Computed values

We ran PBE on Zr2TiSiO8 (I-4m2) and found that its bulk modulus is 195 GPa. When the cesium rubidium potassium bromide Cs₂Rb₃KBr₆ (Cmmm, #65) is calculated with SevenNet-l3i5 (machine-learned potential), the bulk modulus is 14 GPa. When Al₄Sb₂AsP (P4̄2m, #111) is calculated with PET-OMat-S (machine-learned potential), the bulk modulus is 59 GPa. We ran PBE on the cesium scandium indium fluoride Cs₂ScInF₆ (Fm3̄m, #225) and found that its bulk modulus is 31 GPa. When GeSi₅ (C2/m, #12) is calculated with PBE, the bulk modulus is 84 GPa. When Cs₂FI (P4/mbm, #127) is calculated with PET-MAD-S 1.6+D3(BJ) (machine-learned potential), the bulk modulus is 13 GPa. We ran MACE-MPA-0 (machine-learned potential) on Co2Cu3 (Immm) and found that its bulk modulus is 146 GPa. When PdPt₃Ge₂Si₂ (Pm, #6) is calculated with PET-OMat-S (machine-learned potential), the bulk modulus is 150 GPa.